DFT results

crystal	symmetry	method	result
Ni15CuSn4	P4/mmm	r2SCAN	local magnetic moment on Cu 0.04 Bohr magnetons
MnTi2Te4	C2/m	r2SCAN	local magnetic moment on Mn 4.30 Bohr magnetons; local magnetic moment on Ti -0.73 Bohr magnetons
In2HfSc9	P4/mmm	r2SCAN	local magnetic moment on Hf 0.17 Bohr magnetons; local magnetic moment on In -0.06 Bohr magnetons
CuIr2La5	I4/mcm	r2SCAN	local magnetic moment on Cu 0.05 Bohr magnetons
RbLiNbF6	P-31c	r2SCAN	local magnetic moment on Nb 0.49 Bohr magnetons
Au6Pd12Ni	R-3	r2SCAN	local magnetic moment on Ni 1.36 Bohr magnetons
MoCr2F8	C2/m	r2SCAN+U	local magnetic moment on Cr 2.76 Bohr magnetons; local magnetic moment on Mo -1.73 Bohr magnetons